Simulation summary

monoclinic HfO2 (space group P21/c), F on O's site next to a vacancy of O, charge 0, spin 1/2, on the O site with 4 Hf at a mean 2.20 Å and the O site with 3 Hf at a mean 2.08 Å, about C1 symmetry, nucleus: Hf with 7 O at 2.04 to 2.26 Å, 5.75 Å from the atom with the most spin / PBEsol on HSE06 geometries (remark: hardly checked against measurements for such a metal; the orbital term is left out, and may be large; the isotropic part lacks core polarization) / isotropic hyperfine coupling constant of ¹⁷⁷Hf 20.3 MHz / b(¹⁷⁷Hf) in A∥ = a + 2b -0.54 MHz
amorphous oxide of In and Zn in the atomic ratio 2:1, O atom (bonded to 4 In; 3.35 Å from the defect) at interstitial H (charge -1; as H on metal; nearest metals In at 1.9 Å, In at 1.9 Å, In at 3.0 Å, In at 3.1 Å and In at 3.4 Å) / r²SCAN (remark: not checked against measurements; a learned potential made the glass; the structure isn't a minimum in HSE06; usually not the lowest form at this charge; without the cell's charged background, about 0.2 eV higher per unit of positive charge; with the core hole its sign may differ) / ΔEB(O 1s, initial state) with respect to the pristine-film O average -0.53 eV / defect-induced initial-state shift in the O 1s binding energy of the same atom -0.05 eV
clean Ru(0001), loss peak (mostly the C-H stretch of CH3 bonded to Ru and Si; the higher in wavenumber of 2 such) in the infrared difference spectrum (after less before, reacting groups only, field normal to the surface, 20 cm-1 line width) of the step Cl* + SiMe3* → SiMe3Cl (earlier: SiMe3Cl dissociates at its bond to Cl), cell area 1.0 nm² / r2SCAN+rVV10 (remark: such values missed their lab check in r2SCAN+rVV10; the product may have lower forms) / band position (harmonic approximation) 3023 cm^-1
zincite (zinc monoxide), As_O center, uncharged, 1 unpaired spin per defect, 1×10^20 defects per cm³, mean over directions / PBEsol (partly with r2SCAN force constants) + T-matrix and Boltzmann transport (remark: the same calculation in r2SCAN missed its lab check; leaves out scattering by the defect's spin or reorientation; sensitive to a small gap between the defect's levels) / kL (T = 200 K) 32.1 W/m-K / kL (T = 400 K) 18.2 W/m-K / kL (T = 600 K) 12.5 W/m-K
gaseous Hf(NEt2)4, name: tetrakis(diethylamido)hafnium / binary-encounter-Bethe (BEB) theory on Hartree-Fock orbitals with an ωB97M-V threshold (remark: not checked against measurements; Hartree-Fock's electronic state may differ from DFT's) / total electron ionization (EI) cross-section maximum 55.5 Å² / electron energy at the ionization cross section maximum 76 eV
Ce-substituted Pca2₁ ZrO2, 6.25% of cation sites, uniform switching with polar-spacer interchange, (111) film, ε_biax = 0%, one quasirandom Zr30Ce2O64 cell / PBEsol (remark: the same calculation in r2SCAN+rVV10 missed its lab check; real films switch at far lower fields) / intrinsic Ec from the steepest slope of the path (forward) 8.6 MV/cm / intrinsic coercive field from max. dE/dP along the path, backward switching 8.6 MV/cm
amorphous SiN:H containing 20 at.% hydrogen (modeled as Si44N62H26), reaction Si-N + HBr → Si-Br + H-N of one molecule with one Si-N bond, attack at the Si of one SiN4 unit, 1.74 Å bond taken as typical, leaving N shared by 3 Si at 116° and 126° to this bond / PBE0-D3(BJ) on r2SCAN+rVV10 geometries (remark: the glass is a bond-switching model; the molecule splits at another bond first) / calculated HOMO–LUMO gap of the product cell at Γ 6.03 eV
gaseous GeHCl2, name: dichlorogermyl radical / binary-encounter-Bethe (BEB) theory on Hartree-Fock orbitals with an ωB97M-V threshold (remark: not checked against measurements) / Maxwellian EII rate coefficient at kT_e = 2 eV 2.3e-16 m³/s / Maxwellian EII rate coefficient at kT_e = 3 eV 1.9e-15 m³/s / Maxwellian EII rate coefficient at kT_e = 5 eV 1.3e-14 m³/s / Maxwellian EII rate coefficient at kT_e = 10 eV 7e-14 m³/s
hydrogen-covered silicon (001)-2×1 surface with its in-plane lattice parameter changed by −3.0%, reaction H* + H* → H2(g) (recombinative desorption) with one atom from each of two neighbouring top atoms that aren't dimerised (SiH-H and SiH-H), 2.22 nm² surface cell / rev-vdW-DF2//r2SCAN+rVV10 (remark: r2SCAN+rVV10 missed its lab check on barriers; a lower path may exist) / forward activation energy 2.54 eV / energy barrier of the reverse surface reaction, from adsorbed products 2.49 eV
Zn/O co-substituted wurtzite Al0.75Sc0.25N (4.17% of cation sites Zn, 4.17% of anion sites O), σ = 0, single SQS configuration, Al34Sc12Zn2N46O2 / LDA (remark: not checked against measurements) / a-axis lattice parameter 3.202 Å / cell parameter c 4.963 Å
low-density amorphous structure of InGaZnO4 at 5.24 grams per cubic centimetre, O atom (bonded to 1 In and 2 Ga; 2.85 Å from the defect) at interstitial H (charge -1; as H on metal; nearest metals Ga at 1.6 Å, Zn at 2.4 Å, Zn at 2.4 Å, Zn at 2.8 Å and In at 3.0 Å) / r²SCAN (remark: such values missed their lab check; a learned potential made the glass; usually not the lowest form at this charge) / NQCC C_Q for ¹⁷O 4.27 MHz / asymmetry parameter η of the electric field gradient tensor 0.27
perovskite-type SrTiO3 in which calcium replaces 7 of the strontium atoms in 8 formula units, one quasirandom cell at its zero-stress lattice parameters, Pm space group, pseudocubic axes ordered a ≤ b ≤ c / LDA (remark: the same calculation in PBEsol on the r2SCAN+rVV10 structure missed its lab check) / ion-clamped dielectric constant in the a direction 6.31 / ε∞ (E ∥ b) 6.28 / high-frequency relative permittivity parallel to the c axis 6.32
clean Mo(110), reaction Mo(NMe2)4 → Mo(NMe2)3* + NMe2* (Mo(NMe2)4 = tetrakis(dimethylamido)molybdenum) at a full inhibitor layer of butanethiol (bound by BuSH → C4H9S* + ½ H2; 5.9 per nm²), less one molecule per cell,, 1.54 nm² supercell / rev-vdW-DF2//r2SCAN+rVV10 (remark: not checked against measurements; from a constrained structure, not a true saddle; its electronic state is in doubt) / activation energy Ea referenced to the adsorbed state 6.38 eV
(0001)-oriented β-Si3N4 with surface concentrations of 6.0 × 10¹⁴ NH2/cm² and 6.0 × 10¹⁴ NH/cm², Cl atom (no bond to the surface; accepting 5 H bonds from N) of reacted HCl (split into Cl (with no bond to the surface) and H (on N)), 0.67 nm⁻² coverage / r2SCAN+rVV10 (remark: other products may be lower) / length of the shortest hydrogen bond accepted from N (H to acceptor) 1.93 Å / vertical position with respect to the top non-H surface atom prior to adsorption 1.2 Å
melt-quenched W2N interlayer about 10 Å thick between bcc Mo(110) electrodes, lowest-energy of 3 small samples, layers listed bottom to top, close-packed rows parallel / r2SCAN + Landauer transport (remark: this method missed its lab check on sharp joins of pure metals; a learned potential made the glass; the film has reacted with the leads) / areal resistance 3.10 fΩ m² / mean reflection coefficient for electrons 78.2 % / Landauer conductance per unit cross-sectional area 0.2522 ×10¹⁵ S/m²
the gas-phase dissociative ionization e⁻ + GaMe3(CO) → GaMe3⁺ + CO + 2 e⁻ / B2GP-PLYP-D3(BJ)//ωB97X-D3(BJ) (remark: not checked against measurements) / reaction threshold energy from thermochemistry at 0 K 8.71 eV
dissociation of an isolated MoHF4 molecule into MoHF3 and F⁻ upon capture of a free electron / r2SCAN-D4//ωB97X-D3(BJ) (remark: not checked against measurements) / reaction threshold energy from thermochemistry at 0 K 0.82 eV
ZrO2:Al (Pca2₁, 6.25% cation-site substitution, 1.56% of O sites vacant for charge balance), lattice-matched to the polar phase's (111) plane under 0% biaxial strain, own minimum-energy orientation, cation disorder from a single Zr30Al2O63 SQS / r2SCAN+rVV10 (remark: not checked against measurements) / shortest lattice parameter of the pseudocubic cell 5.045 Å / intermediate pseudocubic lattice constant 5.059 Å / longest pseudocubic lattice parameter 5.264 Å
gaseous BH(OiPr), name: hydrido(isopropoxo)boron / ωB97X-D3(BJ) / Hirshfeld partial charge on boron 0.08 e / Hirshfeld charge of the lone H atom attached to the central B atom -0.05 e / total Hirshfeld charge of the OCH(CH₃)₂ fragment -0.03 e / spin population (Hirshfeld) of the boron atom 0.77 / Hirshfeld spin population on the terminal H atom bonded to the central B 0.09 / integrated Hirshfeld spin density on the isopropoxy group 0.14
gaseous Ni(EtCp)H, name: (ethylcyclopentadienyl)hydridonickel / PBE0-D3(BJ)//ωB97X-D3(BJ) (remark: not checked against measurements) / vertical IP 7.96 eV / adiabatic IP 7.53 eV / vertical detachment energy (VDE) of the anion 1.43 eV
OH on Al-terminated θ-CuAl2(001) with 13.7 preadsorbed O atoms per nm², surface cell area 1.46 nm² / RPBE//rev-vdW-DF2 (remark: the same calculation in rev-vdW-DF2 missed its lab check on clean surfaces; the surface itself rearranges; the layer rearranges into a lower form than its reference; the layer has a lower arrangement that the search missed; may include a further rebuilding of the surface) / E_form using H2O gas and H2 gas as references -1.94 eV / weakening of adsorption relative to the clean surface (positive if weaker) -0.83 eV
surface-bound Ti(C6H6)2 on aluminum-terminated Al3Ti(110) / optB88-vdW//rev-vdW-DF2 (remark: the same calculation in rev-vdW-DF2 missed its lab check) / adsorption energy, with more negative values meaning stronger binding -0.89 eV / reaction energy of formation from solid titanium, gaseous CH4 and gaseous H2 11.63 eV
gaseous InH3(NMe3), name: trihydrido(trimethylamine)indium / binary-encounter-Bethe (BEB) theory on Hartree-Fock orbitals with an ωB97M-V threshold (remark: not checked against measurements) / total electron ionization (EI) cross-section maximum 15.5 Å² / electron energy at the ionization cross section maximum 75 eV
a-Ta2O5 slab with 4.7 surface OH per nm², MoCl5 adsorbed, 1.27 nm² supercell / transition-state theory on r2SCAN+rVV10 (remark: not checked against measurements; includes a surface proton's move; one patch of a glass that a learned potential made; the slab has a lower form) / activation energy of non-dissociative desorption at 250 °C (Arrhenius) 2.45 eV / log10 of the pre-exponential factor for molecular desorption in s⁻¹ at 250 °C 18.1 / log10 of the first-order rate constant for molecular desorption in s⁻¹ at 150 °C -11.1 / log10 of the first-order rate constant for molecular desorption in s⁻¹ at 250 °C -5.5 / log10 of the first-order rate constant for molecular desorption in s⁻¹ at 350 °C -1.7 / log10 of the first-order rate constant for molecular desorption in s⁻¹ at 450 °C 1.0
clean InP(001)-(2×4) with surface heterodimers, reaction AsH3(g) → AsH2* + H* (dissociative adsorption; AsH2 goes to the In atom and H to the P atom) at the two atoms of one dimer (bare In and bare P), 2.77 nm² surface cell / r2SCAN+rVV10 / TS distance between the As and In atoms that become bonded 2.74 Å / TS distance between the H and P atoms that become bonded 1.81 Å / R(As-H) in the transition-state geometry, bond broken 1.75 Å / lower limit of the transition-state imaginary frequency 867 cm^-1
solid In2(C2H7N2)2(Me)4 (C2H7N2 has SMILES CN(C)[NH-]), molecular solid, space group P-1, 1 formula unit in the primitive cell, assumed isostructural with the gallium analog / rev-vdW-DF2 (remark: the real compound may be bridged, and far less volatile) / ρ_calc 1.744 g/cc / lowest zone-center optical phonon frequency 34 cm^-1
H at the Σ5 (210)[001] symmetric tilt grain boundary in fcc Ir, interstitial, 1.21 solute atoms per nm² / PBEsol + Landauer transport (remark: the same calculation in r2SCAN missed its lab check on pure metals' clean boundaries) / excess specific resistance relative to the clean boundary -0.008 fΩ m² / areal resistance 0.442 fΩ m² / mean reflection coefficient for electrons 47.8 % / Landauer conductance per unit cross-sectional area 1.080 ×10¹⁵ S/m²
gas-phase dissociative ionization e⁻ + MoCp(allyl)(CO) → Mo(allyl)(CO)⁺ + Cp + 2 e⁻ / PBE0-D3(BJ)//ωB97X-D3(BJ) (remark: not checked against measurements; a ground state's spin is unsure) / reaction threshold energy from thermochemistry at 0 K 10.93 eV
gas-phase dissociative electron attachment e⁻ + HiPr-fmd → CH3CHNHCHNCH(CH3)2 + CH3⁻, parent molecule: N,N'-diisopropylformamidine / ωB97M-V//ωB97X-D3(BJ) (remark: not checked against measurements) / reaction threshold energy from thermochemistry at 0 K 3.42 eV
one zinc atom on an unsupported 1H-WS2 monolayer with a pair of sulfur vacancies stacked directly above one another in the two faces / rev-vdW-DF2 on r2SCAN+rVV10 geometries (remark: not checked against measurements) / activation energy for penetration of the sheet from the site where it lands 3.90 eV
polar o-phase (Pca21) HfO2 containing uncompensated O vacancies at a site concentration of 1.56%, in its most stable orientation for a coherent match to the (111) plane of the polar polymorph under 0% biaxial strain, Hf32O63 supercell / PBEsol (remark: not checked against measurements) / relative energy with respect to the ferroelectric Pca2_1 film 0.0 meV per formula unit
the gas-phase dissociation InHFCl⁺ → InHF⁺ + Cl / ωB97M-V//ωB97X-D3(BJ) (remark: not checked against measurements) / dissociation energy D_0 0.63 eV